DFT results

When ZrNb2C3 in P-3m1 is calculated with r²SCAN, the net magnetic moment is 0.0 μB per atom.